amorphous-phase Ga₂O₃, O atom (neighbours Ga at 1.87 Å (which has 4 O), Ga at 1.94 Å (6 O), Ga at 1.94 Å (3 O); 2.71 Å from the defect) at interstitial H (charge -1; as H on metal; nearest metals Ga at 1.5 Å, Ga at 2.6 Å, Ga at 3.4 Å, Ga at 3.4 Å and Ga at 3.5 Å); r²SCAN (remark: such values missed their lab check; a learned potential made the glass; usually not the lowest form at this charge); quadrupole coupling C_Q of ¹⁷O 6.43 MHz; field-gradient asymmetry η 0.35
amorphous Ga-Zn-O with Ga:Zn = 5:1, O atom (bonded to 2 Ga and 1 Zn at 1.82 to 2.07 Å), defect-free, quenched sample 6; r²SCAN (remark: such values missed their lab check; a learned potential made the glass); quadrupole coupling C_Q of ¹⁷O -7.02 MHz; field-gradient asymmetry η 0.55
amorphous In-Zn-O with In:Zn = 1:2, O atom (bonded to 3 Zn; 2.63 Å from the defect) at an O vacancy (charge 0; the missing O was bonded to 3 Zn; nearest metals Zn at 1.5 Å, Zn at 1.7 Å, Zn at 1.7 Å, Zn at 2.9 Å and Zn at 3.2 Å); LAK on r2SCAN geometries (remark: such values missed their lab check; a learned potential made the glass); quadrupole coupling C_Q of ¹⁷O 4.59 MHz
amorphous In-Zn-O with In:Zn = 5:1, O atom (bonded to 3 In and 1 Zn; 2.64 Å from the defect) at interstitial H (charge -1; as H on metal; nearest metals Zn at 1.7 Å, In at 2.0 Å, Zn at 2.5 Å, Zn at 3.2 Å and In at 3.3 Å); LAK on r2SCAN geometries (remark: such values missed their lab check; a learned potential made the glass; usually not the lowest form at this charge); quadrupole coupling C_Q of ¹⁷O -1.43 MHz
amorphous phase of In-Ga-Zn-O with 1:4:1 cation stoichiometry, O atom (bonded to 2 In and 2 Ga at 1.90 to 2.44 Å), defect-free, quenched sample 7; r²SCAN (remark: such values missed their lab check; a learned potential made the glass); quadrupole coupling C_Q of ¹⁷O 3.64 MHz; field-gradient asymmetry η 0.56
amorphous In-Ga-O with In:Ga = 1:1, O atom (bonded to 2 In and 2 Ga; 3.98 Å from the defect) at interstitial H (charge -1; as a hydroxyl; nearest metals Ga at 2.3 Å, In at 2.6 Å, In at 2.7 Å, Ga at 2.7 Å and Ga at 2.7 Å); r²SCAN (remark: such values missed their lab check; a learned potential made the glass; metals trap two of the electrons, and in HSE06 such forms are almost never as stable as charge +1; includes a lasting rearrangement of the glass); quadrupole coupling C_Q of ¹⁷O -1.83 MHz; field-gradient asymmetry η 0.89
amorphous phase of In-Ga-Zn-O with 1:3:6 cation stoichiometry, O atom (bonded to 1 Ga and 2 Zn; 2.85 Å from the defect) (the lower in coupling of 2 such) at interstitial H (charge -1; as H on metal; nearest metals Zn at 1.6 Å, Zn at 1.9 Å, Zn at 2.7 Å, Ga at 2.9 Å and Zn at 3.3 Å); r²SCAN (remark: such values missed their lab check; a learned potential made the glass; usually not the lowest form at this charge; includes a lasting rearrangement of the glass; the sign means little, as η is near 1); quadrupole coupling C_Q of ¹⁷O -4.24 MHz; field-gradient asymmetry η 0.94
amorphous phase of In-Ga-Zn-O with 1:1:4 cation stoichiometry, O atom (bonded to 1 In, 1 Ga and 2 Zn; 3.58 Å from the defect) at an O vacancy (charge +2; the missing O was bonded to 1 Ga and 2 Zn; nearest metals Zn at 2.1 Å, Zn at 2.3 Å, Ga at 2.9 Å, Zn at 3.1 Å and Zn at 3.2 Å); LAK on r2SCAN geometries (remark: such values missed their lab check; a learned potential made the glass); quadrupole coupling C_Q of ¹⁷O 2.80 MHz
amorphous phase of In-Ga-Zn-O with 5:1:6 cation stoichiometry, O atom (bonded to 2 In and 2 Zn at 1.98 to 2.25 Å), defect-free, quenched sample 7; HSE06 on r2SCAN geometries (remark: such values missed their lab check; a learned potential made the glass); quadrupole coupling C_Q of ¹⁷O -1.44 MHz
amorphous Ga-Zn oxide (Ga:Zn = 1:2), O atom (bonded to 1 Ga and 3 Zn; to 1 Ga and 2 Zn without the defect; 2.61 Å from the defect) at an O vacancy holding one H (charge -1; as H on metal; the missing O was bonded to 4 Zn; nearest metals Zn at 1.7 Å, Zn at 2.0 Å, Zn at 2.3 Å, Zn at 2.7 Å and Zn at 3.3 Å); LAK on r2SCAN geometries (remark: such values missed their lab check; a learned potential made the glass; it may ionize in a larger cell; metals trap two of the electrons, and in HSE06 such forms are almost never as stable as charge +1; includes a lasting rearrangement of the glass; the sign means little, as η is near 1); quadrupole coupling C_Q of ¹⁷O 2.47 MHz
amorphous phase of In-Ga-Zn-O with 2:1:1 cation stoichiometry, O atom (bonded to 1 In and 2 Ga; 3.46 Å from the defect) at an O vacancy with one H 2.3 Å away (charge -1; as H on metal; the missing O was bonded to 1 In, 1 Ga and 1 Zn; the metals nearest to the vacant site are Ga at 1.6 Å, In at 1.8 Å, Zn at 2.6 Å, Zn at 2.9 Å and Ga at 3.4 Å); r²SCAN (remark: such values missed their lab check; a learned potential made the glass; metals trap two of the electrons, and in HSE06 such forms are almost never as stable as charge +1); quadrupole coupling C_Q of ¹⁷O 5.12 MHz; field-gradient asymmetry η 0.56
amorphous Ga-Zn-O with Ga:Zn = 1:5, O atom (bonded to 1 Ga and 2 Zn; to 1 Ga and 3 Zn without the defect; 3.01 Å from the defect) at an O vacancy (charge +2; the missing O was bonded to 2 Ga and 1 Zn; nearest metals Zn at 2.3 Å, Ga at 2.9 Å, Ga at 2.9 Å, Zn at 3.0 Å and Zn at 3.2 Å); LAK on r2SCAN geometries (remark: such values missed their lab check; a learned potential made the glass; includes a lasting rearrangement of the glass); quadrupole coupling C_Q of ¹⁷O 3.95 MHz
amorphous Ga-Zn-O with Ga:Zn = 2:1, O atom (bonded to 1 Ga and 2 Zn at 1.83 to 1.95 Å), defect-free, quenched sample 8; r²SCAN (remark: such values missed their lab check; a learned potential made the glass); quadrupole coupling C_Q of ¹⁷O 5.19 MHz; field-gradient asymmetry η 0.53
amorphous Ga-Zn oxide (Ga:Zn = 1:1), O atom (bonded to 1 Ga and 2 Zn at 1.82 to 1.94 Å) (the lower in coupling of 2 such), defect-free, quenched sample 5; HSE06 on r2SCAN geometries (remark: such values missed their lab check; a learned potential made the glass); quadrupole coupling C_Q of ¹⁷O 5.22 MHz
amorphous In-Zn-O with In:Zn = 2:1, O atom (bonded to 4 In; 2.91 Å from the defect) at an O vacancy holding two H (charge 0; as two H on metals; the missing O was bonded to 4 In; nearest metals In at 1.7 Å, In at 2.4 Å, In at 2.4 Å, In at 2.8 Å and Zn at 3.7 Å); LAK on r2SCAN geometries (remark: such values missed their lab check; a learned potential made the glass; includes a lasting rearrangement of the glass); quadrupole coupling C_Q of ¹⁷O 2.75 MHz
amorphous In-Ga-Zn oxide (In:Ga:Zn = 2:1:3), O atom (bonded to 2 In, 1 Ga and 1 Zn at 1.83 to 2.35 Å), defect-free, quenched sample 7; HSE06 on r2SCAN geometries (remark: such values missed their lab check; a learned potential made the glass); quadrupole coupling C_Q of ¹⁷O -2.93 MHz
amorphous phase of In-Ga-Zn-O with 3:2:1 cation stoichiometry, O atom (bonded to 1 In, 1 Ga and 1 Zn at 1.85 to 2.08 Å), defect-free, quenched sample 7; HSE06 on r2SCAN geometries (remark: such values missed their lab check; a learned potential made the glass); quadrupole coupling C_Q of ¹⁷O 6.03 MHz
amorphous phase of In-Ga-Zn-O with 2:2:1 cation stoichiometry, O atom (bonded to 3 In; 3.62 Å from the defect) at interstitial H (charge -1; as a hydroxyl; nearest metals In at 2.6 Å, Ga at 2.7 Å, In at 2.8 Å, Ga at 2.8 Å and In at 2.8 Å); LAK on r2SCAN geometries (remark: such values missed their lab check; a learned potential made the glass; metals trap two of the electrons, and in HSE06 such forms are almost never as stable as charge +1; includes a lasting rearrangement of the glass); quadrupole coupling C_Q of ¹⁷O 4.78 MHz
amorphous In-Ga-O with In:Ga = 1:2, O atom (bonded to 3 Ga; to 1 In and 3 Ga without the defect; 3.83 Å from the defect) at interstitial H (charge -1; as a hydroxyl; nearest metals Ga at 2.5 Å, In at 2.7 Å, Ga at 3.1 Å, In at 3.2 Å and Ga at 3.2 Å); r²SCAN (remark: such values missed their lab check; a learned potential made the glass; the structure isn't a minimum in HSE06; metals trap two of the electrons, and in HSE06 such forms are almost never as stable as charge +1; includes a lasting rearrangement of the glass); quadrupole coupling C_Q of ¹⁷O 3.72 MHz; field-gradient asymmetry η 0.24
amorphous-phase In₂O₃, O atom (bonded to 4 In; 3.36 Å from the defect) (the lower in coupling of 2 such) at an O vacancy with one H 2.1 Å away (charge -1; as H on metal; the missing O was bonded to 3 In; the metals nearest to the vacant site are In at 1.6 Å, In at 1.8 Å, In at 2.1 Å, In at 3.6 Å and In at 3.8 Å); r²SCAN (remark: such values missed their lab check; a learned potential made the glass; it may ionize in a larger cell; metals trap two of the electrons, and in HSE06 such forms are almost never as stable as charge +1); quadrupole coupling C_Q of ¹⁷O -1.96 MHz; field-gradient asymmetry η 0.44
amorphous phase of In-Ga-Zn-O with 10:1:1 cation stoichiometry, O atom (bonded to 4 In; 3.42 Å from the defect) at an O vacancy (charge +2; the missing O was bonded to 2 In and 1 Zn; nearest metals Zn at 2.2 Å, In at 2.3 Å, In at 2.9 Å, Ga at 3.0 Å and In at 3.6 Å); LAK on r2SCAN geometries (remark: such values missed their lab check; a learned potential made the glass); quadrupole coupling C_Q of ¹⁷O -3.64 MHz
amorphous phase of In-Ga-Zn-O with 2:3:1 cation stoichiometry, O atom (bonded to 2 In and 1 Ga at 1.84 to 2.12 Å), defect-free, quenched sample 8; r²SCAN (remark: such values missed their lab check; a learned potential made the glass); quadrupole coupling C_Q of ¹⁷O 5.07 MHz; field-gradient asymmetry η 0.69
amorphous In-Zn-O with In:Zn = 1:5, O atom (bonded to 1 In and 3 Zn; 2.44 Å from the defect) at an O vacancy with one H 2.2 Å away (charge -1; as H on metal; the missing O was bonded to 4 Zn; the metals nearest to the vacant site are Zn at 1.6 Å, Zn at 1.6 Å, Zn at 1.9 Å, Zn at 2.3 Å and Zn at 3.4 Å); HSE06 on r2SCAN geometries (remark: such values missed their lab check; a learned potential made the glass; it may ionize in a larger cell; metals trap two of the electrons, and in HSE06 such forms are almost never as stable as charge +1); quadrupole coupling C_Q of ¹⁷O 2.85 MHz
amorphous In-Ga-O with In:Ga = 1:5, O atom (bonded to 3 Ga; 2.83 Å from the defect) at interstitial H (charge -1; as H on metal; nearest metals Ga at 1.5 Å, Ga at 3.0 Å, Ga at 3.0 Å, Ga at 3.2 Å and Ga at 3.3 Å); LAK on r2SCAN geometries (remark: such values missed their lab check; a learned potential made the glass; usually not the lowest form at this charge); quadrupole coupling C_Q of ¹⁷O 3.20 MHz
amorphous In-Ga-Zn oxide (In:Ga:Zn = 3:1:2), O atom (bonded to 3 In and 1 Zn; 2.89 Å from the defect) at an O vacancy (charge 0; the missing O was bonded to 3 In and 1 Ga; nearest metals In at 1.5 Å, Ga at 1.8 Å, In at 2.3 Å, In at 2.4 Å and Zn at 3.0 Å); HSE06 on r2SCAN geometries (remark: such values missed their lab check; a learned potential made the glass; it may ionize in a larger cell); quadrupole coupling C_Q of ¹⁷O -3.54 MHz
amorphous In-Ga-Zn oxide (In:Ga:Zn = 5:1:3), O atom (bonded to 4 In; 2.97 Å from the defect) at an O vacancy holding one H (charge -1; as H on metal; the missing O was bonded to 3 In and 1 Zn; nearest metals In at 1.6 Å, In at 2.0 Å, Zn at 2.1 Å, In at 2.7 Å and In at 3.4 Å); r²SCAN (remark: such values missed their lab check; a learned potential made the glass; it may ionize in a larger cell; metals trap two of the electrons, and in HSE06 such forms are almost never as stable as charge +1); quadrupole coupling C_Q of ¹⁷O 2.91 MHz; field-gradient asymmetry η 0.23
amorphous phase of In-Ga-Zn-O with 3:1:1 cation stoichiometry, O atom (bonded to 1 In and 3 Zn; 3.60 Å from the defect) at an O vacancy with one H 4.0 Å away (charge -1; as H on metal; the missing O was bonded to 2 In and 2 Zn; the metals nearest to the vacant site are Ga at 1.6 Å, In at 1.6 Å, Zn at 2.1 Å, Ga at 3.2 Å and Zn at 3.4 Å); LAK on r2SCAN geometries (remark: such values missed their lab check; a learned potential made the glass; it may ionize in a larger cell; metals trap two of the electrons, and in HSE06 such forms are almost never as stable as charge +1; the sign means little, as η is near 1); quadrupole coupling C_Q of ¹⁷O 0.93 MHz
amorphous In-Zn oxide (In:Zn = 1:1), O atom (bonded to 2 In and 2 Zn at 1.98 to 2.27 Å), defect-free, quenched sample 5; HSE06 on r2SCAN geometries (remark: such values missed their lab check; a learned potential made the glass); quadrupole coupling C_Q of ¹⁷O -2.26 MHz
amorphous In-Ga oxide (In:Ga = 3:1), O atom (bonded to 3 In; to 4 In without the defect; 1.98 Å from the defect) at an O vacancy (charge +2; the missing O was bonded to 3 In and 1 Ga; nearest metals In at 2.0 Å, In at 2.0 Å, Ga at 2.2 Å, In at 2.6 Å and Ga at 3.7 Å); r²SCAN (remark: such values missed their lab check; a learned potential made the glass); quadrupole coupling C_Q of ¹⁷O 4.66 MHz; field-gradient asymmetry η 0.70
amorphous phase of In-Ga-Zn-O with 1:2:1 cation stoichiometry, O atom (bonded to 1 Ga and 2 Zn; 1.75 Å from the defect) at an O vacancy holding two H (charge +2; as one H on metal and a hydroxyl; the missing O was bonded to 2 Ga and 1 Zn; nearest metals Ga at 1.7 Å, Zn at 2.1 Å, Ga at 2.9 Å, Ga at 3.1 Å and Zn at 3.3 Å); r²SCAN (remark: such values missed their lab check; a learned potential made the glass; includes a lasting rearrangement of the glass; the sign means little, as η is near 1); quadrupole coupling C_Q of ¹⁷O -3.58 MHz; field-gradient asymmetry η 0.94